{"compound": "Fe4B", "space_group": "P21/c", "system": "double counting: fixed, kelvin: 600", "method": "PBEsol+DMFT at 600 K with a fixed double counting, paramagnetic", "paramagnet's gap by DMFT [eV]": 0.0, "mass enhancement by DMFT": 3.0, "electronic heat capacity coefficient γ by DMFT, per formula unit [mJ/(mol K²)]": 67.0, "lasting local moment by DMFT [μB]": 1.6, "instantaneous local moment by DMFT [μB]": 2.27}
{"compound": "MoNiP", "space_group": "#189", "system": "double counting: fixed, kelvin: 600", "method": "PBEsol+DMFT at 600 K with a fixed double counting, paramagnetic", "paramagnet's gap by DMFT [eV]": 0.0, "mass enhancement by DMFT": 1.2, "electronic heat capacity coefficient γ by DMFT, per formula unit [mJ/(mol K²)]": 6.8, "paramagnet's largest lasting local moment along one axis by DMFT [μB]": 0.2, "largest instantaneous local moment along one axis by DMFT [μB]": 1.76, "expt.": "MoNiP (Fe2P type, P-62m): band gap 0 eV (a metal, no gap)"}